DFT (PBEsol) predicts that a (1 0 0)-oriented Pb6S3Se2Te surface (space group C2/m) (12.8 Å film) has an ionization energy of 4.53 eV.
r2SCAN meta-GGA predicts that Hf4S5ClSe2 (space group Cm) (close pair) (remark: doubtful: it includes the strain energy of another functional's geometry) has an interaction energy of the pair (negative for attraction) of 0.002 eV.
DFT (PBEsol) gives FeCoPtNi (space group Pmmm) a density of states within about 0.4 eV of the Fermi level of 0.870 states/eV per atom, a spin polarisation near the Fermi level of -34.16 % and a largest spin moment on one atom of 2.847 μB.
DFT (PBE) predicts that a (1 0 0)-oriented TiNbO4 surface (space group Cmmm) (6.6 Å film) (remark: doubtful: it includes the strain energy of another functional's geometry) has a surface energy of 0.38 J/m2.